Computed values

Compound	Case	Method	Remark	Infrared intensity (per cell, summed over both in-plane directions) [km/mol]
α-cristobalite SiO2(101) with a single-silanol density of 4.9 nm⁻²	band of the torsion of OH bonded to Si (one mode per cell) at the reacting site before the step Hf-O-H* + HfCl4 → Hf-O-HfCl3* + HCl (earlier: HfCl4 binds at O-H and loses Cl as HCl, then H2O replaces the grafted group's Cl with OH, releasing HCl (three times)), 1.6 nm² cell	GGA-PBEsol	not checked against measurements; rough, from few k-points	130